Simulation summary

HSEsol gives Li5Te2Br (space group P3m1) a calculated band gap E_g of 3.22 eV.
r²SCAN+U gives brownmillerite Sr2CoGaO5 (space group No. 62) a magnetization M of 0.00 Bohr magnetons per atom.
r2SCAN meta-GGA predicts that K2ZrSiO5 (space group P63/mmc) has an E_f of -2.98 eV atom⁻¹.
r²SCANh gives CoOF (space group No. 31) a maximum magnetic moment on an individual atom of 2.82 Bohr magnetons and a magnetization of 0.00 T.